Relaxed structures from a DFT study of the aqueous oxidation of the Si-H bond of SiH-H on an edge of a ten-atom cage cut from silicon and capped with H, as on a (100) face (a cluster model of silicon) by H2O2 with F⁻; 3 further explicit waters, its parts already together, multistep oxidation

They can include metastable forms and fragments. Learned potentials proposed many of the starting structures.

The reactants' complex (1 F, 24 H, 5 O and 10 Si atoms, charge -1, singlet), relaxed in B3LYP-D4 in a continuum of water:
40
pbc="F F F"
Si 2.019 0.595 -3.895
Si 2.181 -0.683 -1.932
Si 0.201 -1.911 -1.652
Si -1.63 -0.45 -1.493
Si -1.77 0.823 -3.459
Si 0.2 2.069 -3.736
Si 0.499 3.478 -1.882
Si 0.647 2.205 0.085
Si 2.489 0.763 -0.11
Si -1.351 0.999 0.331
H -2.492 1.958 0.371
O 0.885 -2.796 3.752
O 0.83 -2.178 2.447
F -0.4 -1.109 5.178
O -1.729 -2.876 1.978
O 0.976 0.531 3.633
O -2.636 -1.186 3.91
H 3.277 1.366 -4.098
H 1.839 -0.302 -5.071
H 3.341 -1.615 -2.037
H 0.01 -2.816 -2.821
H 0.292 -2.756 -0.432
H -2.883 -1.242 -1.315
H -1.968 -0.073 -4.633
H -2.942 1.74 -3.382
H 0.106 2.888 -4.98
H -0.645 4.428 -1.786
H 1.742 4.281 -2.062
H 0.839 3.116 1.25
H 3.722 1.572 -0.324
H 2.674 -0.024 1.139
H -1.356 0.233 1.603
H -1.782 -1.118 4.433
H -0.088 -2.421 2.14
H -2.138 -2.664 1.126
H -2.147 -2.257 2.634
H 0.444 0.035 4.304
H 1.102 -0.149 2.947
H -2.748 -0.316 3.5
H 0.391 -2.139 4.34

The products' complex (1 F, 24 H, 5 O and 10 Si atoms, charge -1, singlet), relaxed in B3LYP-D4 in a continuum of water:
40
pbc="F F F"
Si -1.639 -2.552 -2.57
Si -1.884 -0.422 -1.61
Si -1.989 -0.701 0.718
Si 0.022 -1.625 1.499
Si 0.27 -3.747 0.524
Si 0.348 -3.547 -1.812
Si 2.183 -2.201 -2.384
Si 1.938 -0.064 -1.44
Si -0.041 0.855 -2.303
Si 1.851 -0.27 0.903
H 1.067 1.839 1.466
O 1.438 4.347 -0.388
O 1.817 1.199 1.677
F -0.057 2.847 1.212
O -2.34 3.319 -0.07
O -1.281 2.476 3.516
O 1.058 1.191 4.424
H -1.608 -2.438 -4.055
H -2.797 -3.416 -2.205
H -3.145 0.202 -2.106
H -2.28 0.585 1.404
H -3.109 -1.636 1.023
H -0.04 -1.77 2.984
H 1.52 -4.392 1.014
H -0.874 -4.617 0.918
H 0.503 -4.897 -2.429
H 2.281 -2.082 -3.866
H 3.438 -2.838 -1.897
H 3.1 0.786 -1.835
H -0.19 2.279 -1.902
H 0.018 0.815 -3.793
H 3.103 -0.931 1.366
H 0.87 3.796 0.205
H -0.858 2.639 2.633
H -1.48 3.113 0.372
H -2.146 3.265 -1.017
H 0.192 1.616 4.233
H -1.973 1.823 3.336
H 1.248 4.015 -1.277
H 1.465 1.136 3.535

An intermediate (1 F, 24 H, 5 O and 10 Si atoms, charge -1, singlet), relaxed in B3LYP-D4 in a continuum of water:
40
pbc="F F F"
Si -3.727 -2.997 0.512
Si -3.562 -0.798 1.314
Si -3.708 0.694 -0.488
Si -1.858 0.338 -1.89
Si -2.247 -1.788 -2.811
Si -2.067 -3.381 -1.101
Si 0.027 -3.087 -0.089
Si 0.295 -0.916 0.766
Si -1.449 -0.516 2.289
Si 0.388 0.754 -0.892
H -0.025 2.153 -0.551
O 3.158 0.459 -0.474
O 2.079 1.41 -0.247
F 5.271 3.702 0.012
O 2.259 2.151 2.38
O 4.815 1.397 1.524
O 3.132 3.635 -1.083
H -3.585 -3.968 1.636
H -5.075 -3.216 -0.087
H -4.629 -0.56 2.332
H -3.699 2.082 0.067
H -5.032 0.525 -1.159
H -2.076 1.287 -3.04
H -1.224 -2.118 -3.849
H -3.576 -1.932 -3.478
H -2.189 -4.777 -1.618
H 1.103 -3.379 -1.08
H 0.19 -4.069 1.023
H 1.539 -0.953 1.596
H -1.335 0.87 2.832
H -1.306 -1.442 3.451
H 1.038 0.419 -2.194
H 4.363 3.681 -0.48
H 4.025 1.681 2.036
H 2.083 1.863 1.448
H 1.794 1.508 2.935
H 3.229 3.587 -2.047
H 5.109 2.212 1.07
H 3.799 0.716 0.239
H 2.673 2.775 -0.803
